First-principles data

At the r²SCAN+D3(BJ) level, Al<sub>3</sub>SnTa<sub>4</sub>V<sub>4</sub> (P2/m, no. 10) shows a volume of 15.6 Å³/atom. At the BEEF-vdW level, SiGeS2Se2 (P21) shows an energy of mixing from SiSSe and GeSSe in the P21/c structure of -1.401 meV/atom. In the lab, AgAlS2 (chalcopyrite, I-42d) at ambient pressure shows a refractive index of 2.3. According to DFT (r2SCAN), AgAlS<sub>2</sub> (Pna2<sub>1</sub>, no. 33) (pressure: 4 GPa) has a lowest optical phonon at the zone centre (negative if imaginary) of 33.57 cm⁻¹, a mean electronic relative permittivity of 5.344 and a long-wavelength refractive index (mean over directions) of 2.312. At the r²SCAN+D3(BJ) level, Lu<sub>2</sub>O<sub>2</sub>S (P-3m1, no. 164) (remark: doubtful: it includes the strain energy of another functional's geometry) shows an energy of formation of -3.54 eV/atom. At the MACE-MPA-0 (machine-learned potential) level, Ag<sub>2</sub>CdGeS<sub>2</sub>Se<sub>2</sub> (P1, no. 1) shows a shear modulus (Hill average) of 13.51 GPa, a Young's modulus (Hill average) of 36.93 GPa, a Poisson's ratio (Hill average) of 0.367, a longitudinal speed of sound in a polycrystal of 3.566 km/s, a transverse speed of sound in a polycrystal of 1.635 km/s and an elastic Debye temperature of 186.2 K. At the PET-OMat-S (machine-learned potential) level, CaMgHfZrN4 (P2/m) shows an energy of formation of -1.51 eV/atom. At the DFT-PBEsol level, Ge<sub>3</sub>Hf<sub>3</sub>N<sub>8</sub> (R-3m, no. 166) (-3% equibiaxial strain in (11-20)) shows an energy relative to the unstrained cell of 24.04 meV/atom and a mean in-plane stress, positive in tension of -10.69 GPa. According to hybrid DFT (HSE06), CoCuNiSn<sub>2</sub> (P3m1, no. 156) has a bulk modulus of 135 GPa. According to PBEsol+DMFT, PdTi (P4/mmm, no. 123) has a largest lasting moment of a d shell in the paramagnet of 0.328 μB, a largest instantaneous moment of a d shell of 1.675 μB and a mass enhancement of the quasiparticles of 1.282. According to LAK, RbRhO2 (R-3m) has a volume of 14.1 Å³/atom. According to hybrid DFT (HSE06), IrPt<sub>3</sub>Si<sub>2</sub> (Cm, no. 8) has a theoretical band gap of 0.00 eV. At the DFT-PBEsol level, LuO<sub>8</sub>Ta<sub>2</sub>Y (C2, no. 5) shows a volume of 11.9 Å³/atom. According to DFT-PBEsol, GaLaSe<sub>2</sub> (P2<sub>1</sub>, no. 4) (+3% equibiaxial strain in (001)) has a volume of 25.0 Å³/atom. According to DFT-PBEsol, Ag<sub>2</sub>FrRbTe<sub>2</sub> (P-3m1, no. 164) has a lowest optical phonon at the zone centre (negative if imaginary) of 34.74 cm⁻¹. At the DFT-PBEsol level, In<sub>2</sub>La<sub>3</sub> (I4/mmm, no. 139) shows an energy of formation of -0.39 eV/atom. At the DFT-PBEsol level, MgSn<sub>2</sub> (R32, no. 155) (using the MgIn<sub>2</sub> cell parameters) shows a Drude plasma energy (mean over directions) of 7.931 eV, a Drude plasma energy (in the basal plane) of 8.492 eV, a resistivity times mean free path, ρλ (mean over directions) of 8.805 10⁻¹⁶ Ω m² and a resistivity times mean free path, ρλ (in the basal plane) of 8.179 10⁻¹⁶ Ω m². According to DFT-PBEsol, LaO<sub>6</sub>Sc<sub>3</sub> (R3, no. 146) has a lowest optical phonon at the zone centre (negative if imaginary) of 115.8 cm⁻¹, a mean electronic relative permittivity of 4.914, a long-wavelength refractive index (mean over directions) of 2.217 and a birefringence (extraordinary less ordinary index) of -0.081. At the evGW0@r²SCAN level, Bi<sub>2</sub>KMg<sub>2</sub>Rb (P4mm, no. 99) shows a theoretical band gap of 1.23 eV. According to DFT (r2SCAN), In<sub>4</sub>IrNi (P4/mmm, no. 123) (using the IrNiSn<sub>4</sub> cell parameters) has a lowest optical phonon at the zone centre (negative if imaginary) of 82.46 cm⁻¹. According to optB88-vdW, As<sub>3</sub>In<sub>4</sub>N (R3m, no. 160) (-0.8% equibiaxial strain in (0001)) has a theoretical band gap of 0.00 eV. According to hybrid DFT (HSE06), ordered Ba<sub>0.25</sub>Ca<sub>0.75</sub>Se (P4/mmm, no. 123) (pressure: 2 GPa) has a theoretical smallest direct gap of 2.772 eV. At the DFT-PBEsol level, LaIrGe2Sn (I4mm) shows a density of states within about 0.2 eV of the Fermi level of 0.365 states/eV per atom, a shear modulus (Hill average) of 39.34 GPa, a Young's modulus (Hill average) of 105.2 GPa, an elastic constant C11 of 172.6 GPa, an elastic constant C12 of 77.52 GPa and an elastic constant C13 of 76.14 GPa. At the DFT-PBEsol level, AsLaO<sub>6</sub>Pt (P312, no. 149) shows a hole mass (harmonic mean over directions) of 2.396 m_e, a shear modulus (Hill average) of 56.65 GPa, a Young's modulus (Hill average) of 152.2 GPa, an elastic constant C11 of 273.8 GPa and an elastic constant C12 of 158.1 GPa. At the DFT-PBEsol level, HfNbP<sub>2</sub> (R3m, no. 160) shows an elastic Debye temperature of 411.1 K.